Calculated properties

Formula  Symmetry  Case  Method  Remark  Mean electron mass [m_e]
orthorhombic CF4  Cmc2_1  external pressure of 3 GPa  r²SCAN+rVV10  -  0.65
monoclinic Y4Hf3Zr3O18  Cm  external pressure of 2.5 GPa  hybrid DFT (HSE06)  doubtful  0.89
monoclinic C6H14O5  C2  external pressure of 1.5 GPa  r²SCAN+D3(BJ)  -  3.12
tetragonal K3SiF7  P4/mbm  -  DFT (r2SCAN)  -  0.54
trigonal Mg2CdZnO4  P3m1  -  hybrid DFT (HSE06)  -  0.35
Pb3BeS4  P4/mmm  -  DFT (r2SCAN)  -  0.48
SrPb2Br6  R-3m  -  DFT (r2SCAN)  -  0.48
orthorhombic SrB2O4  Cccm  using the CaB2O4 cell parameters  DFT (PBEsol)  -  0.88
AlGaTe2  Cm  -3% biaxial strain in the (001) plane  HSE06+D3  doubtful  0.28
rhombohedral ZnGeS3  R-3  -  MS-B86bl  -  0.19
tetragonal Pb5Se4Te  I4/m  -  DFT (r2SCAN)  -  0.15
Sn3Pb5O8  Cm  -  DFT (PBEsol)  -  0.40